First-principles data

We ran DFT (r2SCAN) on a (112̄3) slab of rhombohedral Sc₃CrO₆ (R3̄, #148) and found that its surface energy γ is 1.51 J/m^2.
We ran DFT-PBEsol on a (1 3 1) slab of orthorhombic Hf₃GaO (Cmcm, #63) and found that its surface energy γ is 1.93 J/m^2.
We ran DFT (r2SCAN) on a (3 1 0) slab of orthorhombic MnPdO₄ (Cmmm, #65) and found that its surface energy γ is 1.46 J/m^2.
We ran DFT (r2SCAN) on a (1 1 0) slab of tetragonal Pb₂PtO₆ (P4₂/mnm, #136) and found that its surface energy γ is 1.06 J/m^2.
When a (0001) slab of trigonal In₂Sb₂Te₅ (P3̄m1, #164) is calculated with r2SCAN+rVV10, the surface energy γ is 0.16 J/m^2.
When the (015) surface of Hf3Cu4Ga4 (Immm) is calculated with DFT (r2SCAN), the surface energy γ is 1.82 J/m^2.
When a (2 1 1) slab of cubic Ba₄SiP₄ (P4̄3n, #218) is calculated with DFT (r2SCAN), the surface energy γ is 0.72 J/m^2.
When a (0 0 1) slab of orthorhombic HfTaC (Pnma, #62) is calculated with DFT (r2SCAN), the surface energy γ is 2.83 J/m^2.
When a (0 1 1) slab of orthorhombic TaFeAs (Pnma, #62) is calculated with DFT (r2SCAN), the surface energy γ is 1.50 J/m^2.
When a (0 1 1) slab of orthorhombic Cs₂Bi₂O₅ (Imma, #74) is calculated with DFT (r2SCAN), the surface energy γ is 0.32 J/m^2.
We ran DFT (r2SCAN) on a (2 2 1) slab of orthorhombic Hf₆Zr₃N (Cmc2₁, #36) and found that its surface energy γ is 2.08 J/m^2.
We ran DFT (r2SCAN) on a (0 4 1) slab of orthorhombic HfCoAl₂ (Cmcm, #63) (NM calculation) and found that its surface energy γ is 2.15 J/m^2.
When a (1 1 0) slab of yttrium scandium gallium garnet (Y₃Sc₂Ga₃O₁₂) is calculated with DFT (r2SCAN), the surface energy γ is 1.91 J/m^2.
When a (112̄2) slab of hexagonal Ba₄Ta₂O₉ (P6̄, #174) is calculated with DFT (r2SCAN) (remark: may be polar), the surface energy γ is 0.78 J/m^2.
When the (01-12) surface of CsBeBr3 (R3m) is calculated with r2SCAN+rVV10 (remark: may be polar), the surface energy γ is 0.28 J/m^2.
We ran DFT (r2SCAN) on the (110) surface of Ca2HfO4 (Pbca) and found that its surface energy γ is 1.29 J/m^2.